First-principles data

| Formula | Symmetry | Theory | Remark | Enthalpy of formation [eV per atom] | expt. |
|---|---|---|---|---|---|
| ordered Ga0.75Al0.25As0.75Sb0.25 | Pmm2 | WC | doubtful: it includes the strain energy of another functional's geometry | -0.25 | - |
| ordered Mg0.5Zn0.5O | R3m | LDA | - | -2.30 | - |
| WAg | Pm-3m | PBEsol | - | 1.13 | - |
| ordered SnS0.5Se0.75Te0.75 | P3m1 | PBE+D3(BJ) | - | -0.28 | - |
| Hg2AsBr | R3m | SevenNet-0 (machine-learned potential) | - | -0.21 | - |
| rutile TiO2 | - | r2SCAN | doubtful: it includes the strain energy of another functional's geometry | -3.29 | formation enthalpy -945 kJ/mol, or -3.26 eV/atom (rutile, 298 K) |
| MnPtNi6 | P4/mmm | PBEsol | - | -0.06 | - |
| NiIn2 | P-3m1 | PBE | - | 0.08 | - |
| Ni3Cd2Ga | P4/mmm | MACE-MPA-0 (machine-learned potential) | - | -0.12 | - |
| Tl2PbSnF6 | P4/mmm | SevenNet-0 (machine-learned potential) | - | -2.02 | - |
| WPtSi | Cmcm | MACE-MPA-0 (machine-learned potential) | doubtful: it relaxed to a cell whose proportions differ from the given one's by over 8% | -0.07 | - |
| HfTaPtZn | P4mm | r2SCAN | - | -0.37 | - |